Computed values

* additional O atom in a-Ti42C17N41, one simulation cell, energetically preferred site, four Ti atoms at 1.87, 1.99, 2.01 and 2.25 Å, ZPE neglected: RPBE on rescaled r2SCAN geometries (remark: not checked against measurements; a learned potential made the glass) lowest site solution energy per atom referenced to gaseous O2 in its triplet state -3.10 eV
* amorphous In-Ga-O with In:Ga = 2:1, Ga atom (neighbours O at 1.80, 1.84, 1.86 and 1.94 Å; nearest metal In at 3.11 Å; 3.66 Å from the defect) at an O vacancy (charge +2; the missing O was bonded to 4 In; nearest metals In at 1.8 Å, In at 2.3 Å, In at 2.5 Å, In at 2.8 Å and Ga at 3.5 Å): LAK ΔSCF on r2SCAN geometries (remark: not checked against measurements; a learned potential made the glass; includes a lasting rearrangement of the glass; without the cell's charged background, about 0.2 eV higher per unit of positive charge) Ga 2p XPS binding energy shift vs. the mean over Ga atoms in the defect-free film 0.25 eV
* amorphous Ga-Zn-O with Ga:Zn = 1:1, O atom (bonded to 2 Ga and 1 Zn; 2.61 Å from the defect) at an O vacancy holding one H (charge +1; as H on metal; the missing O was bonded to 2 Ga and 1 Zn; nearest metals Ga at 1.6 Å, Ga at 2.0 Å, Zn at 2.5 Å, Zn at 3.1 Å and Zn at 3.3 Å): r2SCAN (remark: such values missed their lab check; a learned potential made the glass; the sign means little, as η is near 1) ¹⁷O quadrupole coupling constant (C_Q) 4.86 MHz, electric field gradient asymmetry parameter 0.90
* gas-phase ligand exchange Ni(Me-amd)2 + BH3 → NiH(Me-amd) + BH2N(C(CH3)(NCH3))(CH3), Me-amd: N,N'-dimethylacetamidinate: PW6B95-D3(BJ)//ωB97X-D3(BJ) (remark: not checked against measurements) enthalpy of reaction at 298 K -9.0 kJ/mol